Calculated properties

a (31-42)-oriented rhombohedral Sr6ScGaB6O18 surface [R-3] (top layer SrO (out of Sr2B3O4), then a half layer of O, a half layer of O, SrB3O3 (out of Sr2B3O4) and SrO, from the bulk band edges) was studied in HSE06, where its electron affinity equals 0.0 eV.
Within HSE06, the (010) surface of open-framework Si (Si24) [Cmcm] (ending in half a plane of Si over Si and Si, from the bulk band edges) is found to have an electron affinity of 3.8 eV. Measurements on Si (Fd-3m) find an electron affinity of 4.1 eV.
Within HSE06, the (0001) surface of MgNiO3 [R-3] (ending in Mg over 3 O, from the bulk band edges) is found to have an electron affinity of 6.2 eV.
a (111)-oriented monoclinic BiBaO3 surface [C2/m] (top layer O, then O and O, from the bulk band edges) was studied in r²SCAN, where its electron affinity equals 4.5 eV.